At the SevenNet-l3i5 (machine-learned potential) level, tetragonal YCo2P2 (space group I4/mmm) (-1.6% isotropic strain within the (100) plane) shows an E(ε) − E(0) of 6.611 meV per atom and an avg. in-plane stress (+ = tension) of -4.942 GPa.
According to DFT-r2SCAN, half-Heusler TiIrAs ((001) biaxial strain, ε∥ = +1%, ε⊥ = 0) has an E(ε) − E(0) of 3.869 meV per atom and an avg. in-plane stress (+ = tension) of 3.868 GPa.
According to DFT-r2SCAN, SnSi7 (space group Cm) (-1.6% biaxial strain in the (001) plane) has an E(ε) − E(0) of 6.434 meV per atom and an avg. in-plane stress (+ = tension) of -3.019 GPa.
At the rigid-ion Morse (force field) level, Sr2ZrTiO6 (space group C2/m) (+1.6% biaxial strain in the (001) plane) shows an E(ε) − E(0) of 6.297 meV per atom and an avg. in-plane stress (+ = tension) of 4.753 GPa.
At the PET-MAD-S 1.6 (machine-learned potential) level, tetragonal ZrTiCo2Cu2In2 (space group P-4m2) (-1.6% isotropic strain within the (110) plane) shows an E(ε) − E(0) of 3.262 meV per atom and an avg. in-plane stress (+ = tension) of -2.200 GPa.
At the DFT-r2SCAN level, tetragonal Ir3Ga2Al (space group P4/mmm) (-0.75% isotropic strain within the (001) plane) shows an E(ε) − E(0) of 1.445 meV per atom and an avg. in-plane stress (+ = tension) of -1.028 GPa.
According to MEAM (force field), V2Ni (space group Fmmm) (-1% biaxial strain in the (010) plane) (remark: doubtful: it relaxed to a cell whose proportions differ from the given one's by over 8%) has an E(ε) − E(0) of 3.079 meV per atom and an avg. in-plane stress (+ = tension) of -3.923 GPa.
At the AM05 level, chalcopyrite cadmium germanium arsenide (+3% [110] uniaxial strain, lateral dimensions fixed) shows an E(ε) − E(0) of 6.689 meV per atom and a uniaxial normal stress (compression negative) of 2.873 GPa.
At the PET-OMAD-S (machine-learned potential) level, hexagonal SrPdSb (space group P-6m2) (uniaxial strain ε = +3% along [1-100]) shows an E(ε) − E(0) of 3.904 meV per atom and a uniaxial normal stress (compression negative) of 1.540 GPa.
At the AM05 level, tetragonal Rb5AuI4 (space group I4/mmm) (+1% isotropic strain within the (001) plane) shows an E(ε) − E(0) of 0.618 meV per atom and an avg. in-plane stress (+ = tension) of 0.208 GPa.
According to PET-OMAD-S (machine-learned potential), monoclinic Cs2BaCaZnSe4 (space group Cm) (+3% isotropic strain within the (010) plane) has an E(ε) − E(0) of 5.056 meV per atom and an avg. in-plane stress (+ = tension) of 0.703 GPa.
According to HISS, full-Heusler Co2MnGa (uniaxial strain ε = +4.5% along [111]) (remark: doubtful) has an E(ε) − E(0) of 15.55 meV per atom and a uniaxial normal stress (compression negative) of 7.738 GPa.
At the r²SCAN0 level, monoclinic Ag2HgGeS3Te (space group Cm) ((001) biaxial strain, ε∥ = +3%, ε⊥ = 0) shows an E(ε) − E(0) of 14.22 meV per atom and an avg. in-plane stress (+ = tension) of 2.866 GPa.
At the DFT-PBEsol level, InAl6N7 (space group R3m) (+1% uniaxial strain along [0001]) shows an E(ε) − E(0) of 1.331 meV per atom and a uniaxial normal stress (compression negative) of 3.828 GPa.
According to N12, tetragonal NaAgAl2S4 (space group I-4) ((001) biaxial strain, ε∥ = +2%, ε⊥ = 0) has an E(ε) − E(0) of 5.618 meV per atom and an avg. in-plane stress (+ = tension) of 2.341 GPa.
According to DFT-r2SCAN, orthorhombic K2MgH3F (space group Immm) ((001) biaxial strain, ε∥ = +2%, ε⊥ = 0) has an E(ε) − E(0) of 2.996 meV per atom and an avg. in-plane stress (+ = tension) of 1.469 GPa.